Relaxed structures from a DFT study of Pb on Ge's site at the 90° Shockley partial in Ge (Fd-3m)

They can include metastable forms and reference structures, such as a clean host or a free molecule. Learned potentials proposed many of the starting structures, and made any amorphous part.

The defect in the dipole's cell (Ge575Pb), relaxed in r2SCAN:
576
Lattice="19.6782 -19.7375 0.0104 21.9969 19.7375 -0.0297 0 0 16.0607" pbc="T T T"
Ge 20.504 -16.854 0.015
Ge 22.785 -16.017 0.013
Ge 15.737 -13.562 0.011
Ge 22.694 -13.56 0.009
Ge 18.055 -12.735 0.013
Ge 24.973 -12.694 0.007
Ge 11.021 -10.295 0.021
Ge 18.025 -10.269 0.009
Ge 24.944 -10.253 0.002
Ge 20.346 -9.451 0.007
Ge 20.376 -6.989 0.008
Ge 27.268 -6.998 -0.007
Ge 15.736 -6.159 0.003
Ge 22.7 -6.167 0.004
Ge 29.573 -6.193 0.016
Ge 8.615 -6.143 0.009
Ge 15.837 -3.689 0.003
Ge 22.806 -3.706 0.005
Ge 29.609 -3.747 0.025
Ge 3.828 -2.876 0.02
Ge 18.209 -2.88 0.002
Ge 25.14 -2.888 -0.002
Ge 18.523 -0.427 0.009
Ge 1.127 0.417 0.031
Ge 20.858 0.415 -0.01
Ge 35.525 2.824 0.003
Ge 7.672 2.917 -0.005
Ge 21.153 2.867 0.001
Ge 14.357 3.02 0.016
Ge 30.624 3.584 0.039
Ge 23.502 3.696 -0.001
Ge 37.827 3.71 -0.005
Ge 16.66 3.765 0.003
Ge 30.654 6.087 0.014
Ge 16.718 6.202 0.006
Ge 23.61 6.16 -0.004
Ge 33.002 6.936 -0.01
Ge 19.024 7.008 0
Ge 25.952 6.973 0
Ge 25.985 9.444 -0.005
Ge 12.144 9.458 -0.01
Ge 19.041 9.456 0.003
Ge 14.438 10.258 0.031
Ge 21.347 10.284 0.015
Ge 28.321 10.26 0.009
Ge 21.311 12.744 -0.007
Ge 28.293 12.739 -0.004
Ge 16.713 13.512 -0.013
Ge 23.617 13.567 -0.01
Ge 23.521 16.028 -0.013
Ge 18.886 16.852 -0.008
Ge 3.493 -0.413 0.082
Ge 7.95 0.449 0.072
Ge 14.426 12.69 0.058
Ge 31.918 -2.984 0.152
Ge 13.925 0.642 0.274
Ge 32.481 -0.642 0.68
Ge 11.605 0.649 1.304
Ge 34.79 -0.627 1.723
Ge 11.042 3.001 1.841
Ge 12.201 -6.082 1.943
Ge 12.236 -3.576 1.875
Ge 24.343 0.401 1.936
Ge 8.713 7.066 1.937
Ge 17.047 -16.846 2.022
Ge 19.342 -16.011 2.024
Ge 19.236 -13.555 2.018
Ge 26.122 -13.528 1.999
Ge 14.508 -12.793 2.018
Ge 21.538 -12.731 2.015
Ge 14.512 -10.297 2.01
Ge 21.504 -10.275 2.011
Ge 28.366 -10.251 1.982
Ge 16.848 -9.463 2.019
Ge 30.674 -9.494 2.001
Ge 9.844 -9.436 2.025
Ge 23.806 -9.441 2.012
Ge 30.677 -7.076 2.008
Ge 16.879 -6.983 2.022
Ge 23.835 -6.991 2.011
Ge 9.848 -6.926 2.012
Ge 19.223 -6.17 2.017
Ge 26.145 -6.177 2.003
Ge 5.033 -3.688 2.034
Ge 19.329 -3.703 2.021
Ge 26.239 -3.727 2.005
Ge 35.216 -3.015 2.009
Ge 21.678 -2.878 2.009
Ge 28.549 -2.915 2.042
Ge 7.356 -2.827 2.043
Ge 14.681 -2.816 1.987
Ge 28.809 -0.452 1.96
Ge 21.969 -0.423 1.99
Ge 17.493 0.424 2.038
Ge 39.367 0.43 1.987
Ge 4.263 2.886 2.014
Ge 17.719 2.881 2.015
Ge 24.66 2.856 1.994
Ge 34.174 3.534 2
Ge 27.054 3.643 1.989
Ge 20.042 3.705 2.01
Ge 6.507 3.768 1.98
Ge 13.271 3.899 1.997
Ge 27.13 6.126 1.996
Ge 34.163 6.054 1.992
Ge 20.145 6.162 2.006
Ge 13.296 6.304 2.01
Ge 29.493 6.921 2.037
Ge 15.605 7.036 2.014
Ge 22.466 6.992 2.004
Ge 29.512 9.426 2.014
Ge 15.602 9.463 2.025
Ge 22.499 9.456 2.003
Ge 17.895 10.282 2.008
Ge 24.822 10.28 2.001
Ge 17.861 12.727 2.006
Ge 24.795 12.747 2
Ge 20.148 13.562 2
Ge 27.116 13.58 2.002
Ge 20.047 16.014 1.991
Ge 22.327 16.851 1.992
Ge 22.014 19.313 2.002
Ge 32.963 -6.278 2.102
Ge 15.179 -0.384 2.085
Ge 4.668 0.435 2.088
Ge 31.715 2.761 2.113
Ge 32.951 -3.855 2.161
Ge 7.083 -0.355 2.196
Ge 31.102 0.353 2.416
Ge 11.742 -0.356 3.607
Ge 35.754 0.358 3.826
Ge 11.132 -2.764 3.909
Ge 38.168 -0.425 3.931
Ge 27.665 0.378 3.937
Ge 9.885 3.854 3.861
Ge 9.87 6.276 3.921
Ge 20.513 -16.849 4.031
Ge 22.791 -16.009 4.032
Ge 15.729 -13.582 4.021
Ge 22.69 -13.559 4.023
Ge 18.05 -12.75 4.023
Ge 24.977 -12.729 4.017
Ge 11.02 -10.303 4.022
Ge 18.025 -10.283 4.022
Ge 24.936 -10.286 4.016
Ge 20.346 -9.461 4.02
Ge 27.227 -9.469 4
Ge 13.345 -9.427 4.006
Ge 20.378 -7 4.018
Ge 27.233 -7.043 4.01
Ge 13.356 -6.923 3.985
Ge 29.541 -6.308 4.014
Ge 22.698 -6.17 4.016
Ge 8.686 -6.055 4.03
Ge 15.717 -6.13 4.026
Ge 29.569 -3.903 4.027
Ge 36.33 -3.767 4.042
Ge 22.803 -3.714 4.012
Ge 15.791 -3.648 4.034
Ge 8.672 -3.533 4.023
Ge 3.799 -2.887 4.031
Ge 18.186 -2.864 4.029
Ge 25.126 -2.896 4.005
Ge 3.475 -0.423 4.037
Ge 25.354 -0.442 3.978
Ge 1.148 0.427 4.01
Ge 20.876 0.413 4.032
Ge 28.167 2.811 4.034
Ge 35.487 2.828 3.98
Ge 14.293 2.909 3.981
Ge 21.166 2.868 4.013
Ge 7.62 3.016 4.014
Ge 16.606 3.712 4.018
Ge 23.517 3.693 4.002
Ge 37.809 3.688 3.99
Ge 16.696 6.166 4.019
Ge 23.622 6.163 4.007
Ge 33.002 6.925 4.01
Ge 19.006 6.985 4.011
Ge 25.968 6.979 4.002
Ge 12.156 7.072 4.014
Ge 19.03 9.437 4.009
Ge 12.138 9.491 4.017
Ge 26.004 9.46 4.005
Ge 14.446 10.247 4.033
Ge 21.335 10.273 3.989
Ge 28.346 10.295 4.012
Ge 21.302 12.733 4.006
Ge 28.341 12.792 4.004
Ge 16.712 13.528 4.022
Ge 23.606 13.556 4.003
Ge 23.501 16.013 3.998
Ge 18.892 16.865 3.99
Ge 18.502 -0.411 4.085
Ge 14.036 0.446 4.063
Ge 30.611 3.573 4.147
Ge 30.648 6.079 4.079
Ge 14.442 12.669 4.074
Ge 31.797 -3.004 4.183
Ge 8.049 0.628 4.3
Ge 31.237 -0.652 4.72
Ge 10.359 0.64 5.34
Ge 28.917 -0.647 5.749
Ge 39.347 0.413 5.941
Ge 10.92 2.982 5.869
Ge 17.017 -16.861 6.033
Ge 19.32 -16.027 6.037
Ge 19.224 -13.567 6.035
Ge 26.122 -13.511 6.038
Ge 14.555 -12.74 6.028
Ge 21.528 -12.743 6.033
Ge 14.531 -10.262 6.014
Ge 21.492 -10.286 6.031
Ge 28.382 -10.26 6.001
Ge 23.795 -9.46 6.023
Ge 30.68 -9.462 6.038
Ge 9.857 -9.442 6.029
Ge 16.863 -9.447 6.026
Ge 16.893 -6.978 6.022
Ge 23.816 -7.013 6.025
Ge 30.676 -7.041 6.045
Ge 9.85 -6.936 6.032
Ge 19.235 -6.169 6.024
Ge 26.121 -6.209 6.018
Ge 12.197 -6.089 6.009
Ge 26.182 -3.773 6.02
Ge 5.017 -3.708 6.028
Ge 19.343 -3.708 6.023
Ge 12.224 -3.586 5.984
Ge 28.484 -3.025 6.007
Ge 21.691 -2.879 6.021
Ge 35.167 -2.918 6.028
Ge 7.319 -2.821 6.02
Ge 21.986 -0.429 6.032
Ge 34.892 -0.45 5.951
Ge 24.325 0.402 6.006
Ge 24.645 2.848 6.007
Ge 4.27 2.9 6.028
Ge 17.704 2.872 6.028
Ge 13.23 3.742 5.997
Ge 20.037 3.693 6.018
Ge 27.011 3.682 6.019
Ge 34.315 3.667 6.026
Ge 6.519 3.793 6.042
Ge 34.232 6.143 6.014
Ge 13.263 6.187 6.005
Ge 20.141 6.155 6.016
Ge 27.112 6.154 6.021
Ge 8.731 7.045 5.956
Ge 15.57 6.989 6.027
Ge 22.464 6.981 6.017
Ge 15.566 9.43 6.033
Ge 22.495 9.449 5.975
Ge 29.525 9.451 6.015
Ge 17.858 10.249 6.001
Ge 24.822 10.27 6.014
Ge 17.863 12.694 6.012
Ge 24.792 12.737 6.006
Ge 20.133 13.591 5.994
Ge 27.112 13.563 6.011
Ge 20.048 16.04 5.997
Ge 22.338 16.856 6.007
Ge 22.037 19.322 5.981
Ge 32.974 -6.266 6.088
Ge 32.952 -3.844 6.142
Ge 14.636 -2.814 6.067
Ge 6.803 -0.383 6.13
Ge 4.5 0.433 6.067
Ge 17.322 0.428 6.095
Ge 31.992 2.8 6.137
Ge 29.47 6.962 6.051
Ge 14.895 -0.346 6.202
Ge 32.613 0.387 6.433
Ge 10.23 -0.388 7.619
Ge 10.856 -2.8 7.915
Ge 27.948 0.34 7.85
Ge 36.038 0.384 7.925
Ge 9.89 3.843 7.911
Ge 21.264 10.347 7.877
Ge 20.504 -16.854 8.046
Ge 22.786 -16.017 8.044
Ge 15.736 -13.563 8.042
Ge 22.695 -13.56 8.04
Ge 18.054 -12.736 8.044
Ge 24.973 -12.694 8.037
Ge 11.015 -10.295 8.045
Ge 18.023 -10.269 8.04
Ge 24.946 -10.252 8.034
Ge 13.35 -9.453 8.024
Ge 20.345 -9.451 8.038
Ge 27.247 -9.435 8.009
Ge 13.38 -6.965 8.001
Ge 20.375 -6.989 8.038
Ge 27.268 -6.996 8.025
Ge 15.734 -6.16 8.032
Ge 22.7 -6.166 8.034
Ge 29.574 -6.192 8.048
Ge 8.619 -6.14 8.038
Ge 36.321 -3.793 8.01
Ge 8.534 -3.664 8.027
Ge 15.835 -3.691 8.032
Ge 22.805 -3.705 8.034
Ge 18.208 -2.883 8.031
Ge 25.138 -2.883 8.025
Ge 18.521 -0.431 8.038
Ge 25.522 -0.44 7.957
Ge 38.341 -0.431 7.986
Ge 20.857 0.41 8.017
Ge 28.21 2.809 7.985
Ge 35.525 2.822 8.034
Ge 7.673 2.921 8.024
Ge 21.152 2.861 8.029
Ge 14.356 3.019 8.045
Ge 23.512 3.665 8.01
Ge 37.827 3.709 8.026
Ge 16.659 3.763 8.033
Ge 23.623 6.116 8.006
Ge 30.654 6.088 8.043
Ge 16.72 6.202 8.035
Ge 9.865 6.264 7.965
Ge 33.002 6.937 8.019
Ge 12.163 7.037 8.008
Ge 19.028 7.005 8.025
Ge 25.955 6.971 8.034
Ge 26.032 9.445 8.004
Ge 12.154 9.458 8.017
Ge 19.005 9.457 8.005
Ge 28.354 10.261 8.02
Ge 28.298 12.742 8.024
Ge 21.298 12.783 7.993
Ge 16.716 13.51 8.012
Ge 23.622 13.565 8.016
Ge 23.524 16.026 8.017
Ge 18.892 16.84 8.014
Ge 29.61 -3.747 8.056
Ge 3.831 -2.873 8.051
Ge 3.494 -0.411 8.112
Ge 1.127 0.417 8.062
Ge 7.952 0.454 8.1
Ge 30.622 3.585 8.068
Ge 14.453 10.256 8.053
Ge 14.43 12.688 8.086
Ge 31.92 -2.985 8.183
Ge 13.925 0.641 8.304
Ge 32.482 -0.643 8.711
Ge 11.605 0.65 9.334
Ge 34.791 -0.629 9.753
Ge 12.234 -3.579 9.905
Ge 11.042 3.002 9.871
Ge 19.236 -13.556 10.048
Ge 26.124 -13.527 10.029
Ge 14.506 -12.794 10.049
Ge 21.538 -12.731 10.045
Ge 14.505 -10.297 10.041
Ge 21.503 -10.275 10.042
Ge 28.374 -10.25 10.012
Ge 16.843 -9.463 10.05
Ge 30.686 -9.494 10.032
Ge 23.806 -9.44 10.043
Ge 30.681 -7.076 10.039
Ge 23.834 -6.989 10.041
Ge 9.848 -6.926 10.043
Ge 19.222 -6.172 10.048
Ge 26.144 -6.172 10.033
Ge 12.2 -6.083 9.973
Ge 26.237 -3.719 10.036
Ge 35.22 -3.018 10.039
Ge 21.677 -2.878 10.039
Ge 14.677 -2.822 10.018
Ge 28.807 -0.451 9.99
Ge 21.968 -0.424 10.02
Ge 24.342 0.398 9.967
Ge 39.367 0.423 10.017
Ge 4.264 2.887 10.045
Ge 17.702 2.859 10.045
Ge 24.66 2.85 10.024
Ge 34.172 3.533 10.03
Ge 27.054 3.64 10.019
Ge 20.019 3.67 10.04
Ge 6.509 3.769 10.01
Ge 13.272 3.898 10.027
Ge 20.116 6.116 10.037
Ge 27.135 6.123 10.026
Ge 34.162 6.054 10.023
Ge 13.298 6.304 10.041
Ge 22.461 6.806 10.035
Ge 15.608 7.036 10.044
Ge 8.715 7.067 9.967
Ge 29.517 9.427 10.045
Pb 22.504 9.455 10.034
Ge 17.901 10.285 10.038
Ge 25 10.342 10.031
Ge 17.859 12.729 10.036
Ge 24.828 12.786 10.031
Ge 20.146 13.558 10.03
Ge 27.141 13.613 10.033
Ge 20.049 16.01 10.022
Ge 22.329 16.848 10.022
Ge 22.016 19.311 10.032
Ge 17.047 -16.851 10.052
Ge 19.341 -16.013 10.054
Ge 9.847 -9.436 10.056
Ge 16.877 -6.984 10.052
Ge 32.968 -6.28 10.132
Ge 5.051 -3.665 10.064
Ge 19.328 -3.704 10.051
Ge 28.548 -2.913 10.072
Ge 7.37 -2.811 10.073
Ge 15.171 -0.393 10.115
Ge 4.672 0.436 10.118
Ge 17.484 0.408 10.068
Ge 31.712 2.762 10.144
Ge 29.496 6.921 10.068
Ge 15.609 9.463 10.056
Ge 32.955 -3.857 10.191
Ge 7.092 -0.345 10.227
Ge 31.101 0.354 10.446
Ge 11.741 -0.356 11.638
Ge 11.134 -2.764 11.941
Ge 35.757 0.355 11.856
Ge 9.887 3.855 11.892
Ge 24.978 -12.729 12.047
Ge 24.938 -10.285 12.045
Ge 20.344 -9.461 12.049
Ge 27.23 -9.468 12.027
Ge 13.34 -9.428 12.039
Ge 20.377 -7 12.049
Ge 27.233 -7.041 12.039
Ge 13.354 -6.923 12.016
Ge 29.542 -6.308 12.043
Ge 22.697 -6.169 12.047
Ge 22.802 -3.712 12.043
Ge 25.124 -2.89 12.038
Ge 25.351 -0.435 12.015
Ge 38.172 -0.434 11.965
Ge 1.149 0.426 12.04
Ge 27.664 0.379 11.969
Ge 35.487 2.826 12.01
Ge 14.292 2.908 12.013
Ge 21.165 2.862 12.046
Ge 7.621 3.02 12.046
Ge 16.604 3.71 12.048
Ge 37.809 3.687 12.019
Ge 9.872 6.278 11.951
Ge 33.001 6.925 12.042
Ge 19.009 6.982 12.046
Ge 25.971 6.977 12.029
Ge 12.159 7.072 12.045
Ge 28.347 12.796 12.037
Ge 23.609 13.553 12.038
Ge 23.504 16.012 12.029
Ge 18.898 16.854 12.029
Ge 20.513 -16.849 12.061
Ge 22.792 -16.009 12.062
Ge 15.728 -13.582 12.051
Ge 22.691 -13.559 12.053
Ge 18.049 -12.75 12.053
Ge 11.013 -10.302 12.059
Ge 18.023 -10.284 12.051
Ge 8.69 -6.052 12.063
Ge 15.716 -6.131 12.058
Ge 29.57 -3.903 12.056
Ge 36.332 -3.769 12.074
Ge 15.79 -3.65 12.065
Ge 8.675 -3.53 12.055
Ge 3.802 -2.884 12.061
Ge 18.185 -2.867 12.06
Ge 3.476 -0.42 12.067
Ge 18.501 -0.415 12.117
Ge 14.034 0.446 12.094
Ge 20.874 0.408 12.065
Ge 28.165 2.81 12.067
Ge 23.526 3.662 12.052
Ge 23.635 6.119 12.058
Ge 30.647 6.08 12.111
Ge 16.697 6.165 12.051
Ge 18.993 9.438 12.067
Ge 12.148 9.491 12.051
Ge 26.052 9.463 12.057
Ge 14.46 10.246 12.071
Ge 28.379 10.296 12.062
Ge 14.446 12.667 12.106
Ge 21.287 12.77 12.066
Ge 16.715 13.526 12.057
Ge 31.798 -3.005 12.212
Ge 30.61 3.574 12.179
Ge 21.251 10.334 12.187
Ge 8.051 0.633 12.333
Ge 31.237 -0.653 12.749
Ge 10.36 0.641 13.373
Ge 28.917 -0.648 13.779
Ge 10.92 2.982 13.901
Ge 14.531 -10.262 14.045
Ge 28.382 -10.26 14.03
Ge 26.121 -6.209 14.047
Ge 12.197 -6.09 14.041
Ge 12.224 -3.587 14.016
Ge 28.484 -3.025 14.037
Ge 34.891 -0.45 13.982
Ge 39.347 0.413 13.972
Ge 13.23 3.742 14.029
Ge 20.037 3.693 14.049
Ge 34.232 6.143 14.045
Ge 13.264 6.188 14.037
Ge 8.731 7.045 13.986
Ge 22.464 6.981 14.044
Ge 24.821 10.27 14.043
Ge 24.791 12.737 14.043
Ge 27.111 13.563 14.042
Ge 22.338 16.855 14.038
Ge 22.037 19.322 14.012
Ge 17.017 -16.861 14.062
Ge 19.32 -16.027 14.066
Ge 19.224 -13.568 14.065
Ge 26.122 -13.51 14.069
Ge 14.555 -12.74 14.058
Ge 21.528 -12.743 14.062
Ge 21.492 -10.286 14.06
Ge 23.795 -9.46 14.052
Ge 30.68 -9.461 14.067
Ge 9.857 -9.442 14.075
Ge 16.863 -9.447 14.056
Ge 16.893 -6.978 14.053
Ge 23.816 -7.013 14.055
Ge 30.677 -7.041 14.075
Ge 9.85 -6.936 14.066
Ge 32.974 -6.266 14.118
Ge 19.234 -6.169 14.055
Ge 26.182 -3.773 14.05
Ge 5.017 -3.708 14.058
Ge 19.343 -3.708 14.055
Ge 21.691 -2.88 14.054
Ge 35.167 -2.918 14.059
Ge 7.319 -2.821 14.05
Ge 14.635 -2.815 14.098
Ge 21.986 -0.429 14.066
Ge 4.5 0.433 14.099
Ge 17.321 0.427 14.126
Ge 24.325 0.402 14.052
Ge 24.645 2.848 14.066
Ge 4.27 2.9 14.059
Ge 17.704 2.872 14.059
Ge 27.011 3.682 14.053
Ge 34.315 3.667 14.055
Ge 6.519 3.794 14.074
Ge 20.141 6.156 14.053
Ge 27.112 6.154 14.051
Ge 15.57 6.99 14.06
Ge 29.469 6.962 14.085
Ge 15.566 9.43 14.087
Ge 22.495 9.448 14.086
Ge 29.525 9.451 14.073
Ge 17.859 10.249 14.068
Ge 17.863 12.694 14.051
Ge 20.133 13.591 14.063
Ge 20.048 16.04 14.052
Ge 32.952 -3.844 14.172
Ge 6.803 -0.383 14.159
Ge 14.895 -0.347 14.233
Ge 31.992 2.8 14.167
Ge 32.613 0.388 14.462
Ge 10.229 -0.39 15.651
Ge 10.853 -2.802 15.947
Ge 27.949 0.34 15.882
Ge 9.888 3.841 15.942
Ge 27.245 -9.436 16.036
Ge 13.382 -6.965 16.032
Ge 36.318 -3.79 16.043
Ge 25.526 -0.446 15.994
Ge 38.338 -0.422 16.02
Ge 36.035 0.388 15.955
Ge 28.212 2.809 16.018
Ge 9.862 6.262 15.996
Ge 12.16 7.037 16.039
Ge 13.355 -9.453 16.058
Ge 8.53 -3.667 16.059
